DFT results

crystal  case  theory  remark  solution energy (taking up fluorite CeO2 and giving off monoclinic HfO2) [eV per Ce]  change on doping in the vacuum-level step (face near the dopants minus far face) [eV]
vacuum-separated HfO2 (-111) slab containing 6 cation layers and constructed from the monoclinic structure (space group P21/c)  bare, doped with 1 Ce for Hf per 44 Å² cell, dopants in the second cation layer  r2SCAN+rVV10  not checked against measurements  0.980  0.00